Calculated properties

crystal & system & functional & remark & result \\
\hline
bare (100) face of TiN & reaction [C6H5N]H* + MoF6 → [C6H5N]MoF5* + HF at a full inhibitor layer of aniline (bound by aniline → C6H6N* + ½ H2; 4.5 per nm²), A = 1.78 nm² per cell & optB88-vdW//r²SCAN+rVV10 & not checked against measurements & reaction energy from the separated reactants to the adsorbed products 0.04 eV; reaction energy to the fully separated products, referenced to the separated reactants -0.32 eV \\
reaction Mo(N(CH3)2)2* + H* → Mo(N(CH3)2)* + HN(CH3)2* on Mo(111) & - & RPBE//rev-vdW-DF2 & this method puts whole depositions too far uphill & ΔrE for separately adsorbed species 0.46 eV \\
*CH₃NCN → *CH₃N + *CN on the Si-terminated (111) facet of CoSi₂ & - & RPBE//rev-vdW-DF2 & not checked against measurements & ΔrE for separately adsorbed species 0.53 eV \\
amorphous Al3O3N & reaction Al-O + H2O → Al-OH + H-O of one molecule with one Al-O bond, at one 1.74 Å bond picked for a low transition state, with the attacked Al bonded to 3 O and 1 N, and the leaving O to 3 Al at angles of 117° and 126° to the bond & r²SCAN on r²SCAN+rVV10 geometries & the same calculation in r2SCAN+rVV10 missed its lab check on reaction energies; a learned potential made the glass; other bonds change too; the search is unsure in glasses with a metal; the attacked bond doesn't fully break & reaction energy relative to the gas-phase molecule and the pristine glass (negative = exothermic) 0.30 eV \\
the reaction Rh(C2H4)F5* → RhF5* + C2H4* on Al/Rh-terminated RhAl(110) & - & optB88-vdW//rev-vdW-DF2 & this method puts whole depositions too far uphill & ΔrE for separately adsorbed species -1.14 eV \\
clean InP(110) & reaction CBr4(g) → CBr3* + Br* (dissociative adsorption; CBr3 goes to the P atom and Br to the In atom) at two top atoms that surface each other across a trough (bare In and bare P), 1.47 nm² cell & r²SCAN+rVV10 & not checked against measurements; other bonds change too & energy change on going from the separated reactants to the product -2.12 eV \\
methylated a-SiO₂ representing SiOCH, with surface densities of 2.8 nm⁻² for Si-CH₃ and 1.4 nm⁻² for OH & reaction [C2H3O2]* + RuCp2 → C5H5* + [C2H3O2]Ru(C5H5) (RuCp2 = bis(cyclopentadienyl)ruthenium) at a full inhibitor layer of acetic acid (bound by AcOH + OH* → C2H3O2* + H2O; 0.7 per nm²), A = 1.45 nm² per cell & HSE06-D3(BJ)//r²SCAN+rVV10 & not checked against measurements; one patch of a glass that a learned potential made; the by-product is still bonded; the slab may have a lower form & energy change on going from the separated reactants to an intermediate that retains the by-product 2.22 eV \\
a-HfO₂ with a surface OH coverage of 6.7 per nm² & reaction HfCl4 → HfCl3* + Cl* at a full inhibitor layer of ethanethiol (bound by EtSH + OH* → C2H5S* + H2O; 3.3 per nm²), A = 1.19 nm² per cell & ωB97M-V//r²SCAN+rVV10 & not checked against measurements; one patch of a glass that a learned potential made & reaction energy from the separated reactants to the adsorbed products -1.42 eV \\
β-Si₃N₄(0001) with 6.0 × 10¹⁴ cm⁻² OH and 6.0 × 10¹⁴ cm⁻² NH & reaction Ru(cymene)(chd) → Ru(cymene)* + chd (Ru(cymene)(chd) = (1,3-cyclohexadiene)(p-cymene)ruthenium), A = 1.50 nm² per cell & rev-vdW-DF2//r²SCAN+rVV10 & not checked against measurements; the slab has a lower form & reaction energy to the fully separated products, referenced to the separated reactants 2.60 eV \\
dissociation step *B2 → 2 *B on the (111) facet of NiSi terminated by both Ni and Si & - & optB88-vdW//rev-vdW-DF2 & not checked against measurements & ΔrE for separately adsorbed species -0.57 eV \\
loss of one O atom from adsorbed WO₃ to the W(110) surface, leaving WO₂* and O* & - & r²SCAN+rVV10//rev-vdW-DF2 & this method puts whole depositions too far uphill & ΔrE for separately adsorbed species -1.15 eV \\
a-TiO₂ with a surface OH coverage of 4.1 per nm² & reaction O-H* + Ru(EtCp)2 → O-Ru(EtCp)* + EtCpH (Ru(EtCp)2 = bis(ethylcyclopentadienyl)ruthenium) at a full inhibitor layer of acetic acid (bound by AcOH + OH* → C2H3O2* + H2O; 4.1 per nm²), less one molecule per cell,, A = 1.46 nm² per cell & rev-vdW-DF2//r²SCAN+rVV10 & not checked against measurements; one patch of a glass that a learned potential made; the separated products may be too high & reaction energy to the fully separated products, referenced to the separated reactants 1.72 eV \\
CHCCHCO(ads) → CHCCH(ads) + CO(ads) on Rh(111) & - & RPBE//rev-vdW-DF2 & not checked against measurements & ΔrE for separately adsorbed species -0.89 eV \\
Si₀.₅Ge₀.₅(100)-(2×1) with its dimer atoms each bearing one H & etch step H(g) → H (on the site's own Si), with the surface's Ge-Si parted (the first reaction of H• near the Si-Ge dimer bond of (*Ge)2(*GeH)SiH), initial bond lengths at one Si site: Si–H 1.49 Å, Si–Ge 2.38, 2.39, 2.44 Å, cell area 1.22 nm² & r²SCAN+rVV10 & not checked against measurements; one random arrangement of the alloy & energy change from the separated reactants to the product -1.21 eV \\
loss of one H atom from adsorbed CH₂CO to the Ru(101̄5) surface, leaving CHCO* and H* & - & RPBE//rev-vdW-DF2 & not checked against measurements & ΔrE for separately adsorbed species -0.36 eV \\
reaction Si(CH3)3(N(C(CH3)(NCH(CH3)2))(CH(CH3)2))* → iPr-amd* + Si(CH3)3* on Cu(111) & iPr-amd: N,N'-diisopropylacetamidinate & rev-vdW-DF2 & not checked against measurements & ΔrE for separately adsorbed species -0.21 eV \\
SiH₂SiH₂* decomposition to 2 SiH₂* over silicon-terminated TiSi(210) (axis convention b < c < a) & - & r²SCAN+rVV10//rev-vdW-DF2 & not checked against measurements & ΔrE for separately adsorbed species 0.46 eV \\
the reaction SiClCH3* → SiCH3* + Cl* on Co(0001) & - & optB88-vdW//rev-vdW-DF2 & not checked against measurements & ΔrE for separately adsorbed species -0.50 eV \\
surface dissociation step AlH₂I* + * → AlHI* + H* on Al/Co-terminated CoAl(110) & - & RPBE//rev-vdW-DF2 & this method puts whole depositions too far uphill & ΔrE for separately adsorbed species -0.21 eV \\
F-covered Si(001)-2×1 & reaction H(g) + F* → HF(g) (abstraction by a radical) at a surface Si atom, 2.36 nm² cell & ωB97M-V//r²SCAN+rVV10 & not checked against measurements & reaction energy with both reactants and products at infinite separation -0.16 eV \\
Ta(CH₃)(NH₃)Cl₂* → Ta(NH₃)Cl₂* + CH₃* on the N-terminated ε-TaN(101̄1) surface & - & optB88-vdW//rev-vdW-DF2 & this method puts whole depositions too far uphill & ΔrE for separately adsorbed species -0.51 eV \\
reaction Al(Me-amd)Cl2* → AlCl2* + Me-amd* on Al-terminated θ-CuAl2(001) & Me-amd: N,N'-dimethylacetamidinate & optB88-vdW//rev-vdW-DF2 & this method puts whole depositions too far uphill & ΔrE for separately adsorbed species 0.16 eV \\
the reaction Co(CH3NC(CH3)NCH2)* → Co* + CH3NC(CH3)NCH2* on Co/Si-terminated CoSi(100) & - & RPBE//rev-vdW-DF2 & this method puts whole depositions too far uphill & ΔrE for separately adsorbed species 0.13 eV \\
RuO₂* → RuO* + O* on Ru/Si-terminated RuSi(110) with the CsCl structure & - & optB88-vdW//rev-vdW-DF2 & this method puts whole depositions too far uphill; the surface itself rearranges & ΔrE for separately adsorbed species 1.04 eV \\
reaction AlH2(dmap)* → AlH2* + dmap* on Al/Ni-terminated NiAl(110) & dmap: 1-dimethylamino-2-propoxide & optB88-vdW//rev-vdW-DF2 & this method puts whole depositions too far uphill & ΔrE for separately adsorbed species 0.78 eV \\
surface dissociation step AlH(CH₃)₂Br* + * → Al(CH₃)₂Br* + H* on Al/Sc-terminated Al₃Sc(111) & - & rev-vdW-DF2 & this method puts whole depositions too far uphill & ΔrE for separately adsorbed species -0.24 eV \\
elementary step CH₃CH₂CH₃* + * → CH₃CH₂CH₂* + H* on Al₃Ti(110) with Al termination & - & optB88-vdW//rev-vdW-DF2 & not checked against measurements & ΔrE for separately adsorbed species 0.53 eV \\
step Ti(CH₃)Br₃* + H* → TiBr₃* + CH₄* on the Al-terminated γ-TiAl(110) surface & - & RPBE//rev-vdW-DF2 & this method puts whole depositions too far uphill; may include the slab's own magnetism & ΔrE for separately adsorbed species -0.30 eV \\
the reaction Mo(cyclo[CCHCHCHCH])(Cp)* → Mo(Cp)* + cyclo[CCHCHCHCH]* on Si-terminated tetragonal MoSi2(112) & - & RPBE//rev-vdW-DF2 & this method puts whole depositions too far uphill & ΔrE for separately adsorbed species -1.11 eV \\
chlorinated (0001) surface of α-Al₂O₃ bearing 5.1 terminal chlorine atoms and 5.1 bridging OH groups per square nanometer & etch step *AlCl + HCl(g) → *AlCl-Cl + H (on 1 Cl) (HCl splitting its H-Cl bond), simulation cell of 1.37 nm² & RPBE//r²SCAN+rVV10 & not checked against measurements; other bonds change too; the product isn't quite the equation's & E_rxn (product minus isolated reactants) 0.38 eV \\
the reaction H2O* + O* → 2 OH* on Sc/Si-terminated ScSi(010) (axes c < a < b) & - & r²SCAN+rVV10//rev-vdW-DF2 & not checked against measurements; the program warned about an electronic state & ΔrE for separately adsorbed species -1.31 eV \\
the reaction CH3NH* → CH2NH* + H* on Ni(111) & - & optB88-vdW//rev-vdW-DF2 & not checked against measurements & ΔrE for separately adsorbed species 0.19 eV \\